DFT results

Task: estimate the r2SCAN+D3(BJ) result for monoclinic aluminum monoselenide (#12).
Answer: computed minimum direct band gap 2.524 eV

Task: estimate the rSCAN result for trigonal Nb2GeO6 (#164).
Answer: computed minimum direct band gap 1.785 eV

Task: estimate the HSE06 result for an atomically thin sheet of molybdenum disulfide (+3% uniaxial strain along the shortest lattice vector, other dimensions fixed).
Answer: computed minimum direct band gap 1.968 eV

Task: estimate the r²SCAN result for rhombohedral AlIn2GaO6 (#146).
Answer: computed minimum direct band gap 3.220 eV

Q: What does HSE06@PBE give for GaAlPSb (Pmm2)?
A: The computed minimum direct band gap is 0.977 eV.

Task: estimate the PBE result for LaSc2BO6 (R32) (on the lattice of LaIn2BO6).
Answer: computed minimum direct band gap 3.596 eV

Q: What does PBEsol give for an atomically thin sheet of hafnium diselenide?
A: The computed minimum direct band gap is 1.436 eV.

Q: What does PBE0 give for tetragonal gold(I) iodide (#138) (ε_biax = +4.5% in the (001) plane)?
A: The computed minimum direct band gap is 3.382 eV.

Q: What does r²SCAN give for tetragonal RbCuO (#139) (I4/m starting geometry)?
A: The computed minimum direct band gap is 1.533 eV.

Task: estimate the PW91 result for orthorhombic ordered In0.25Al0.75Sb (#25) (ε_biax = -0.75% in the (100) plane).
Answer: computed minimum direct band gap 0.756 eV

Task: estimate the r²SCAN result for monoclinic ordered Si2.5Ge0.5N4 (#9) (-2.4% strain along the [100] axis, no transverse cell relaxation).
Answer: computed minimum direct band gap 5.092 eV

Q: What does PBE0@PBE give for trigonal HfSSe (#156) (+4.5% axial strain in the [0001] direction)?
A: The computed minimum direct band gap is 3.197 eV.